{"compound": "HfO2: monoclinic HfO2 with 1 Ti added, and 1 Hf and 1 O removed, structure aee370", "method": "PBEsol", "E − E_initial [eV]": -0.41}
{"compound": "Si: the Si(001) surface with 4 O added, structure c4e40f", "method": "PBEsol", "E − E_initial [eV]": -1.84}